Simulation summary

When La1 Na1 O6 Sn2 (I$\bar{4}$2m) is calculated with SevenNet-l3i5 (machine-learned potential), the minimum optical phonon frequency ω$_{min}$ at the Γ point (imaginary modes negative) is -137.3 1/cm.
We ran DFT (PBE) on ordered Sn$_{0.125}$Si$_{0.875}$ (P$\bar{4}$3m) (under biaxial strain of +1% in the (001) plane, other dimensions fixed) and found that its minimum optical phonon frequency ω$_{min}$ at the Γ point (imaginary modes negative) is 100.5 1/cm.
We ran Tersoff (force field) on Ge1 Si2 (I$\bar{4}$m2) (under biaxial strain of +1% in the (001) plane, other dimensions fixed) and found that its minimum optical phonon frequency ω$_{min}$ at the Γ point (imaginary modes negative) is 148.8 1/cm.
When CuAu-ordered In$_{0.5}$Ga$_{0.5}$P is calculated with GFN1-xTB (tight binding), the minimum optical phonon frequency ω$_{min}$ at the Γ point (imaginary modes negative) is 69.24 1/cm.
When C1 Si1 (P6$_{3}$/mmc) is calculated with DFT (LDA), the minimum optical phonon frequency ω$_{min}$ at the Γ point (imaginary modes negative) is 183.6 1/cm.
When O13 Zr8 (R$\bar{3}$) is calculated with DFT (PBE), the minimum optical phonon frequency ω$_{min}$ at the Γ point (imaginary modes negative) is -77.68 1/cm.
When Sn (P6$_{3}$/mmc) is calculated with DFT (LDA), the minimum optical phonon frequency ω$_{min}$ at the Γ point (imaginary modes negative) is 30.00 1/cm.
We ran DFT (PBEsol) on ordered Ga$_{0.75}$Al$_{0.25}$As (I$\bar{4}$2m) ((100) plane strained biaxially by +0.5%) and found that its minimum optical phonon frequency ω$_{min}$ at the Γ point (imaginary modes negative) is 75.35 1/cm.
When 1T-TiS$_{2}$ (under biaxial strain of +2% in the (0001) plane, other dimensions fixed) is calculated with DFT (LDA), the minimum optical phonon frequency ω$_{min}$ at the Γ point (imaginary modes negative) is 158.1 1/cm.
We ran MACE-MPA-0 (machine-learned potential) on O8 Pb1 Sr1 Y4 (Amm2) and found that its minimum optical phonon frequency ω$_{min}$ at the Γ point (imaginary modes negative) is 21.91 1/cm.
We ran EAM (force field) on Co3PdPt2 (P3m1) and found that its minimum optical phonon frequency ω$_{min}$ at the Γ point (imaginary modes negative) is 49.60 1/cm.
We ran MACE-MPA-0 (machine-learned potential) on cubic perovskite YAlO$_{3}$ and found that its minimum optical phonon frequency ω$_{min}$ at the Γ point (imaginary modes negative) is -47.17 1/cm.
When diamond (C) (under biaxial strain of +1.5% in the (111) plane, other dimensions fixed) is calculated with DFT (PBE), the minimum optical phonon frequency ω$_{min}$ at the Γ point (imaginary modes negative) is 1240 1/cm, the relative permittivity ε$_{r}$ (electronic contribution, averaged over directions) is 5.912, the zero-frequency electronic refractive index (directional average) is 2.432 and the double refraction (n$_{e}$ − n$_{o}$) is -0.037. When unstrained C (diamond, Fd-3m) is measured, the electronic permittivity is 5.66 (square of refractive index) and the refractive index is 2.42 (at 514.5 nm). When unstrained C (graphite, P63/mmc) is measured, the size of the birefringence is 0.5 (single crystal).
We ran LAK on O2 Sn1 (P4$_{2}$/nmc) and found that its minimum optical phonon frequency ω$_{min}$ at the Γ point (imaginary modes negative) is -44.00 1/cm.
We ran DFT (LDA) on a sheet of Bi2 Ge1 Te4 and found that its minimum optical phonon frequency ω$_{min}$ at the Γ point (imaginary modes negative) is 29.79 1/cm.
We ran rigid-ion Morse (force field) on rutile-type ZrO2 (P42/mnm) and found that its minimum optical phonon frequency ω$_{min}$ at the Γ point (imaginary modes negative) is 145.4 1/cm.